DFT results

formula	symmetry	theory	result
rhombohedral SrLa3Pt8	R3m	r2SCAN meta-GGA	ħω_p (intraband, unscreened) 3.52 eV; first (lowest) plasmon energy 12.39 eV; −Re(ε)/Im(ε) at a wavelength of 633 nm 0.23; solar absorptance of an opaque sample 41 %; visible light transmittance of a 10 nm film 25 %; width of the photon-energy range with hyperbolic dispersion 0.00 eV
tetragonal Hf3Pt12Al	P4/mmm	r2SCAN meta-GGA	ħω_p (intraband, unscreened) 2.68 eV; lowest principal unscreened plasma frequency 2.47 eV; solar absorptance of an opaque sample 45 %; visible light transmittance of a 10 nm film 13 %; width of the photon-energy range with hyperbolic dispersion 0.00 eV; average interband ε₂ between 800 and 2500 nm 19
tetragonal Y5Cu4Ag	P4/mmm	r2SCAN meta-GGA	ħω_p (intraband, unscreened) 4.90 eV; lowest principal unscreened plasma frequency 4.59 eV; first (lowest) plasmon energy 11.92 eV; −Re(ε)/Im(ε) at a wavelength of 633 nm 0.56; solar absorptance of an opaque sample 38 %; visible light transmittance of a 10 nm film 51 %
hexagonal CaHf3N4	P63/mmc	r2SCAN meta-GGA	ħω_p (intraband, unscreened) 4.71 eV; lowest principal unscreened plasma frequency 4.01 eV; first (lowest) plasmon energy 2.45 eV; width of the transparency window above the plasmon 0.45 eV; −Re(ε)/Im(ε) at a wavelength of 633 nm 2.3; solar absorptance of an opaque sample 37 %
trigonal LaGaGe2	P-3m1	r2SCAN meta-GGA	ħω_p (intraband, unscreened) 3.68 eV; lowest principal unscreened plasma frequency 1.89 eV; first (lowest) plasmon energy 14.22 eV; −Re(ε)/Im(ε) at a wavelength of 633 nm 0.01; solar absorptance of an opaque sample 43 %; visible light transmittance of a 10 nm film 27 %
LaPd2Sn2	P21/m	r2SCAN meta-GGA	ħω_p (intraband, unscreened) 4.58 eV; lowest principal unscreened plasma frequency 3.62 eV; first (lowest) plasmon energy 12.27 eV; −Re(ε)/Im(ε) at a wavelength of 633 nm 0.44; solar absorptance of an opaque sample 41 %; visible light transmittance of a 10 nm film 41 %
SrAu2Zn	R-3m	r2SCAN meta-GGA	ħω_p (intraband, unscreened) 5.99 eV; lowest principal unscreened plasma frequency 3.44 eV; first (lowest) plasmon energy 7.65 eV; −Re(ε)/Im(ε) at a wavelength of 633 nm 1.2; solar absorptance of an opaque sample 32 %; visible light transmittance of a 10 nm film 42 %
cubic ScTiCoRu	F-43m	r2SCAN meta-GGA	ħω_p (intraband, unscreened) 3.66 eV; first (lowest) plasmon energy 14.02 eV; solar absorptance of an opaque sample 45 %; visible light transmittance of a 10 nm film 18 %; average interband ε₂ between 800 and 2500 nm 32
La2Pd3AgGe4	P-4m2	r2SCAN meta-GGA	ħω_p (intraband, unscreened) 4.80 eV; lowest principal unscreened plasma frequency 3.79 eV; first (lowest) plasmon energy 12.75 eV; −Re(ε)/Im(ε) at a wavelength of 633 nm 0.18; solar absorptance of an opaque sample 42 %; visible light transmittance of a 10 nm film 34 %
tetragonal Sc2Ni2Pd	P4/mbm	r2SCAN meta-GGA	ħω_p (intraband, unscreened) 4.07 eV; lowest principal unscreened plasma frequency 3.99 eV; first (lowest) plasmon energy 11.18 eV; −Re(ε)/Im(ε) at a wavelength of 633 nm 0.35; solar absorptance of an opaque sample 38 %; visible light transmittance of a 10 nm film 25 %
orthorhombic MoPt2	Cmcm	r2SCAN meta-GGA	ħω_p (intraband, unscreened) 4.19 eV; lowest principal unscreened plasma frequency 3.01 eV; solar absorptance of an opaque sample 37 %; visible light transmittance of a 10 nm film 8 %; width of the photon-energy range with hyperbolic dispersion 0.00 eV; average interband ε₂ between 800 and 2500 nm 42
orthorhombic RhGaGe2	Cmcm	r2SCAN meta-GGA	ħω_p (intraband, unscreened) 3.62 eV; lowest principal unscreened plasma frequency 2.47 eV; first (lowest) plasmon energy 17.92 eV; solar absorptance of an opaque sample 44 %; visible light transmittance of a 10 nm film 15 %; width of the photon-energy range with hyperbolic dispersion 0.01 eV
MgZn5	P6/mmm	r2SCAN meta-GGA	ħω_p (intraband, unscreened) 7.40 eV; lowest principal unscreened plasma frequency 7.33 eV; first (lowest) plasmon energy 11.87 eV; −Re(ε)/Im(ε) at a wavelength of 633 nm 0.51; solar absorptance of an opaque sample 24 %; visible light transmittance of a 10 nm film 14 %
cubic Hf2MnCo	Fm-3m	r2SCAN meta-GGA	ħω_p (intraband, unscreened) 3.35 eV; first (lowest) plasmon energy 18.91 eV; solar absorptance of an opaque sample 45 %; visible light transmittance of a 10 nm film 23 %; average interband ε₂ between 800 and 2500 nm 38
rhombohedral CaCo2Ga	R-3m	r2SCAN meta-GGA	ħω_p (intraband, unscreened) 4.74 eV; lowest principal unscreened plasma frequency 1.00 eV; first (lowest) plasmon energy 12.72 eV; −Re(ε)/Im(ε) at a wavelength of 633 nm 0.20; solar absorptance of an opaque sample 45 %; visible light transmittance of a 10 nm film 35 %
cubic Sr6Sb2ON	Fm-3m	r2SCAN+rVV10	ħω_p (intraband, unscreened) 2.68 eV; first (lowest) plasmon energy 8.90 eV; solar absorptance of an opaque sample 73 %; visible light transmittance of a 10 nm film 81 %; average interband ε₂ between 800 and 2500 nm 4.9
rhombohedral Sc4Rh2Ag	R-3m	r2SCAN meta-GGA	ħω_p (intraband, unscreened) 3.93 eV; lowest principal unscreened plasma frequency 3.83 eV; first (lowest) plasmon energy 10.79 eV; −Re(ε)/Im(ε) at a wavelength of 633 nm 0.27; solar absorptance of an opaque sample 47 %; visible light transmittance of a 10 nm film 37 %
hexagonal Y2ScCu6	P6/mmm	r2SCAN meta-GGA	ħω_p (intraband, unscreened) 5.35 eV; lowest principal unscreened plasma frequency 4.49 eV; first (lowest) plasmon energy 12.48 eV; −Re(ε)/Im(ε) at a wavelength of 633 nm 1.5; solar absorptance of an opaque sample 30 %; visible light transmittance of a 10 nm film 48 %
LaAgAuIn	F-43m	r2SCAN meta-GGA	ħω_p (intraband, unscreened) 4.48 eV; first (lowest) plasmon energy 11.82 eV; −Re(ε)/Im(ε) at a wavelength of 633 nm 0.99; solar absorptance of an opaque sample 35 %; visible light transmittance of a 10 nm film 45 %; average interband ε₂ between 800 and 2500 nm 52
hexagonal YAuZn4	P-6m2	r2SCAN meta-GGA	ħω_p (intraband, unscreened) 5.03 eV; lowest principal unscreened plasma frequency 4.64 eV; first (lowest) plasmon energy 11.46 eV; −Re(ε)/Im(ε) at a wavelength of 633 nm 0.18; solar absorptance of an opaque sample 38 %; visible light transmittance of a 10 nm film 28 %
hexagonal ThPtIn	P-62m	r2SCAN meta-GGA	ħω_p (intraband, unscreened) 2.86 eV; lowest principal unscreened plasma frequency 2.28 eV; first (lowest) plasmon energy 13.91 eV; solar absorptance of an opaque sample 45 %; visible light transmittance of a 10 nm film 20 %; width of the photon-energy range with hyperbolic dispersion 0.00 eV
Sr2RhPd3Ge4	P-4m2	r2SCAN meta-GGA	ħω_p (intraband, unscreened) 4.61 eV; lowest principal unscreened plasma frequency 2.91 eV; first (lowest) plasmon energy 13.10 eV; −Re(ε)/Im(ε) at a wavelength of 633 nm 0.75; solar absorptance of an opaque sample 35 %; visible light transmittance of a 10 nm film 39 %
cubic LiMnNiGe	F-43m	r2SCAN meta-GGA	ħω_p (intraband, unscreened) 5.32 eV; first (lowest) plasmon energy 1.27 eV; width of the transparency window above the plasmon 0.00 eV; solar absorptance of an opaque sample 50 %; visible light transmittance of a 10 nm film 29 %; average interband ε₂ between 800 and 2500 nm 7.1
VCr2Ir5	Immm	r2SCAN meta-GGA	ħω_p (intraband, unscreened) 5.59 eV; lowest principal unscreened plasma frequency 5.28 eV; solar absorptance of an opaque sample 33 %; visible light transmittance of a 10 nm film 9 %; width of the photon-energy range with hyperbolic dispersion 0.00 eV; average interband ε₂ between 800 and 2500 nm 52